HfSiC2 (P63mc)
functional: PET-MAD-S 1.6 (machine-learned potential)
elastic stiffness c44: 59.02 GPa
VRH Poisson's ratio: 0.294
polycrystalline longitudinal elastic wave velocity vl: 6.005 km/s
shear sound speed (polycrystalline): 3.244 km/s
θD from the mean sound velocity: 457.1 K

PbSi5C4Ge2 (P3m1)
functional: SevenNet-0 (machine-learned potential)
remark: doubtful: it relaxed to a cell whose proportions differ from the given one's by over 8%
elastic stiffness c44: 28.62 GPa
VRH Poisson's ratio: 0.322
polycrystalline longitudinal elastic wave velocity vl: 5.107 km/s
shear sound speed (polycrystalline): 2.618 km/s
θD from the mean sound velocity: 354.4 K

BeCd3S2Te2 (R3m)
functional: PBEsol
elastic stiffness c44: 14.04 GPa
VRH Poisson's ratio: 0.348
polycrystalline longitudinal elastic wave velocity vl: 3.829 km/s
shear sound speed (polycrystalline): 1.849 km/s
θD from the mean sound velocity: 208.4 K

Fr2AgSbBr2Cl4 (I4/mmm)
functional: PET-MAD-S 1.6 (machine-learned potential)
elastic stiffness c44: 7.69 GPa
VRH Poisson's ratio: 0.327
polycrystalline longitudinal elastic wave velocity vl: 2.961 km/s
shear sound speed (polycrystalline): 1.503 km/s
θD from the mean sound velocity: 157.7 K

LaTiAlGe2 (I-4m2)
functional: PET-OMat-S (machine-learned potential)
elastic stiffness c44: 45.29 GPa
VRH Poisson's ratio: 0.278
polycrystalline longitudinal elastic wave velocity vl: 4.913 km/s
shear sound speed (polycrystalline): 2.725 km/s
θD from the mean sound velocity: 330.6 K

Sc2Zr2Cu (I4/mmm)
functional: MACE-MPA-0 (machine-learned potential)
elastic stiffness c44: 47.64 GPa
VRH Poisson's ratio: 0.277
polycrystalline longitudinal elastic wave velocity vl: 4.633 km/s
shear sound speed (polycrystalline): 2.574 km/s
θD from the mean sound velocity: 309.5 K

In3Al2P3N2 (R3m)
functional: PET-OMat-S+D3(BJ) (machine-learned potential)
elastic stiffness c44: 26.18 GPa
VRH Poisson's ratio: 0.352
theoretical Vickers hardness (Hv, empirical model): 4.223 GPa
polycrystalline longitudinal elastic wave velocity vl: 5.206 km/s
shear sound speed (polycrystalline): 2.489 km/s
θD from the mean sound velocity: 311.7 K

Ir3Si (P4/mmm)
functional: MACE-MPA-0 (machine-learned potential)
elastic stiffness c44: 117.8 GPa
VRH Poisson's ratio: 0.335
polycrystalline longitudinal elastic wave velocity vl: 5.211 km/s
shear sound speed (polycrystalline): 2.598 km/s
θD from the mean sound velocity: 362.8 K